First-principles data

* In2AsS(001) (P4/mmm): r2SCAN meta-GGA surface energy σ 0.43 J m⁻²
* ZrFe2Si2 (I4/mmm), (116) surface: r2SCAN meta-GGA surface energy σ 1.98 J m⁻²
* scandium cobalt carbide (ScCoC2) (P4/nmm), (110) face, without spin polarization: r2SCAN meta-GGA surface energy σ 1.75 J m⁻²
* L10 GaTi(110): DFT-LDA surface energy σ 1.77 J m⁻²
* ordered MoTe1.5Se0.5(10-15) (P3m1): r²SCAN+rVV10 (remark: may be polar) surface energy σ 0.88 J m⁻²
* Ba3SeO6(21-31) (R-3): r²SCAN+rVV10 surface energy σ 0.90 J m⁻²
* strontium gallium oxide (Sr3Ga4O9) (P-1), (001) face: r2SCAN meta-GGA surface energy σ 0.94 J m⁻²
* niobium sulfide (Nb2S) (P4/nmm), (001) face: r²SCAN+rVV10 surface energy σ 0.35 J m⁻²
* InGe2SbTe5(11-20) (P3m1): r²SCAN+rVV10 surface energy σ 0.45 J m⁻²
* TmCuPb intermetallic (P63mc), (20-23) face: DFT (PBEsol) surface energy σ 1.31 J m⁻²
* indium ruthenium oxide (In2Ru2O7) (Fd-3m), (331) face: r2SCAN meta-GGA (remark: may be polar) surface energy σ 1.47 J m⁻²
* YZrRu2 (P4/mmm), (110) surface: r2SCAN meta-GGA surface energy σ 1.98 J m⁻²